Simulation summary

Calculations on NaCl-type InAs with vdW-DF-cx (remark: doubtful: it includes the strain energy of another functional's geometry) yield a ΔH$_f$ of -0.06 eV atom⁻¹. In experiments on InAs (zincblende, F-43m), the formation enthalpy is -57.7 kJ/mol (300 K).